Cu6SeS5 (P3m1, trigonal), P = 1.5 GPa
functional: PBE
density of states within about 0.4 eV of the Fermi level: 0.327 states/eV per atom

Hf6C5 (C2/m)
functional: WC
density of states within about 0.4 eV of the Fermi level: 0.229 states/eV per atom

Re2SSe3 (P-6m2)
functional: PBE+D3(BJ)
density of states within about 0.4 eV of the Fermi level: 0.682 states/eV per atom

Hf2ZrV2S10 (R3m, rhombohedral)
functional: PBEsol
remark: doubtful: the average over energy may be far from the value at the Fermi level itself, and can even change the other way
density of states within about 0.4 eV of the Fermi level: 0.385 states/eV per atom